Computed values

initially bare amorphous InGaZnO4, after adsorbing 5.2 H per nm² (1.16 nm² cell) was studied in r²SCAN+rVV10 (remark: a rebuilt layer, which a real surface needn't reach; from a provisional projection; one patch of a glass that a learned potential made), where its mean ICOHP of the intact back bonds to Ga, Zn before the modification (surface O bonded to 1 H of the added atoms) equals -5.56 eV and its mean ICOHP of the intact back bonds to Ga, Zn after the modification (surface O bonded to 1 H of the added atoms) equals -4.95 eV.